formula & symmetry & theory & formation energy per atom [eV per atom] \\
\hline
Y4MgZn2Al & R-3m & r2SCAN & -0.32 \\